DFT results

Crystal	Space group	Functional	Result
cobalt gallium germanide (Co3Ga3Ge)	R-3m, #166	OFR2	max. atomic moment 0.48 μ_B; magnetic polarization J 0.18 T; absolute DOS spin polarization at E_F 9.3 %; E(lowest non-FM order) − E(FM) 10 meV per magnetic atom
hafnium titanium nitride (Hf2TiN3)	I4/mmm, #139	r²SCAN	formation energy -1.92 eV/atom